Formula & Symmetry & Functional & Result \\
\hline
CoAgAl3 & P3m1 & GGA-PBEsol & elastic constant C33 250.1 GPa; elastic constant C44 73.18 GPa; ħω_p (directional average) 4.584 eV; intraband plasma frequency ω_p (E ∥ ab) 5.012 eV; Drude plasma energy ħω_p along the c axis 3.580 eV; direction-averaged ρλ 16.47 10⁻¹⁶ Ω m² \\
B2NP & P-4m2 & GFN1-xTB (tight binding) & elastic constant C13 135.2 GPa; elastic constant C33 456.6 GPa; elastic constant C44 220.5 GPa; ν_H 0.181; empirically predicted hardness H_V 28.81 GPa; polycrystalline longitudinal sound velocity 12.53 km/s \\